First-principles data

crystal & case & method & remark & result \\
\hline
diamond cubic silicon & Pt at an interstitial site, charge +1, spin 1/2, about C2h symmetry, nucleus: Si with 4 Si at 2.32 to 2.36 Å, 2.32 Å from the atom with the most spin, mean of 2 alike & HSE & probably depends on the cell's size; the isotropic part lacks core polarization & isotropic ²⁹Si hyperfine parameter A_iso 4.53 MHz; anisotropic ²⁹Si hyperfine constant b (A∥ = a + 2b) -0.76 MHz \\
a-Al2O3 functionalized with OH at 7.2 groups/nm² & C atom (in C3H7Cl2Si; bonded to 2 H and 2 C) of reacted Si(nPr)Cl3 (split into C3H7Cl2Si (on O) and Cl (with no bond to the surface)), adsorption density 0.90 nm⁻² & r²SCAN on r²SCAN+rVV10 geometries & one small patch, and a learned potential made the glass; the surface is metastable, as it has a lower form; other products may be lower & ground-state Bader charge of C 0.05 e; Bader charge of C with the core hole (hole charge included) -1.07 e; extra electrons in the adsorbate's Bader volumes with the core hole relative to the ground state (overestimate of charge transfer) 0.06 \\
the gas-phase dissociative ionization e⁻ + GaH2(OH2) → GaH(OH2) + H⁺ + 2 e⁻ & - & CCSD(T)//ωB97X-D3(BJ) & not checked against measurements & thermodynamic threshold energy at 0 K 15.38 eV \\
aqueous reaction H2O + H10O7Si5 (SMILES O[Si]1(O)O[SiH2]O[SiH2]O[SiH2]O[SiH2]O1) → Si(OH)3(OSiH2OSiH2OSiH2OSiH2OH) & 1 M undissociated species in pure water, implicit solvent only & LC-ωPBE-D3(BJ)/SMD//B3LYP-D4 & checked against only a few measurements & ΔG at 25 °C 25.4 kJ mol⁻¹ \\